Computed values

compound, system, theory, remark, quadrupole coupling C_Q of ¹⁷O [MHz], field-gradient asymmetry η
amorphous InGaZnO4 (cooled at 270 K/ps), "O atom (neighbours Ga at 1.82 Å (which has 4 O), Zn at 1.88 Å (4 O), Zn at 2.14 Å (4 O), In at 2.26 Å (5 O); 2.81 Å from the defect) at an O vacancy holding two H (charge 0; as two H on metals; the missing O was bonded to 2 In and 1 Ga; nearest metals Ga at 1.8 Å, In at 2.3 Å, Zn at 2.8 Å, In at 2.9 Å and Zn at 3.5 Å)", LAK on r2SCAN geometries, "such values missed their lab check; a learned potential made the glass; includes a lasting rearrangement of the glass; the sign means little, as η is near 1", 2.72, 0.99